With HSE06 hybrid DFT, we obtain for a substitutional osmium impurity at the gallium site (Os(Ga)) in β-Ga2O3 (charge +1, spin 1, on the Ga site with 6 O at a mean 2.00 Å, about Cs symmetry, nucleus: Ga with 4 O at 1.82 to 1.90 Å, 3.36 Å from the atom with the most spin) (remark: the isotropic part lacks core polarization) an isotropic hf interaction constant a of ⁶⁹Ga of 23.1 MHz and a ⁶⁹Ga anisotropic hyperfine parameter b (A∥ = a + 2b) of 1.80 MHz.

Calculations on the fluorine–cadmium complex (F(i)–Cd(Ga)) in wurtzite GaN (charge -1, spin 1/2, about C1 symmetry, nucleus: Ga with 4 N at 1.88 to 1.95 Å, 1.88 Å from the atom with the most spin) with DD-PBE0 on HSE06 geometries (remark: the isotropic part lacks core polarization) yield an isotropic hf interaction constant a of ⁶⁹Ga of -114 MHz and a ⁶⁹Ga anisotropic hyperfine parameter b (A∥ = a + 2b) of 6.20 MHz.